defect chalcopyrite ZnGa2S4 (I-4) by BSE on r²SCAN => linear dichroism of the S K edge 0.02 Mb, depth of the S K edge's first peak under the conduction band by the Bethe-Salpeter equation 0.5 eV
Ag2ZnSnTe3S (Cm) by BSE on r²SCAN => linear dichroism of the S K edge 0.30 Mb, depth of the S K edge's first peak under the conduction band by the Bethe-Salpeter equation -0.1 eV
Bi2Sn2S5 (P-3m1) by BSE on r²SCAN => linear dichroism of the S K edge 0.26 Mb, depth of the S K edge's first peak under the conduction band by the Bethe-Salpeter equation -0.9 eV
CuAlP2S6 (R3) by BSE on r²SCAN => linear dichroism of the S K edge 0.34 Mb, depth of the S K edge's first peak under the conduction band by the Bethe-Salpeter equation 1.1 eV
Cd2SeS (P3m1) by BSE on r²SCAN => linear dichroism of the S K edge 0.05 Mb, depth of the S K edge's first peak under the conduction band by the Bethe-Salpeter equation -1.5 eV
Ag2HgGeSe2S2 (C2) by BSE on r²SCAN => linear dichroism of the S K edge 0.19 Mb, depth of the S K edge's first peak under the conduction band by the Bethe-Salpeter equation -1.0 eV
MoSeS (P-3m1) by BSE on r²SCAN => linear dichroism of the S K edge 0.32 Mb, depth of the S K edge's first peak under the conduction band by the Bethe-Salpeter equation -0.3 eV
Ho4MgS7 (C2/m) by BSE on r²SCAN => linear dichroism of the S K edge 0.07 Mb, depth of the S K edge's first peak under the conduction band by the Bethe-Salpeter equation -4.3 eV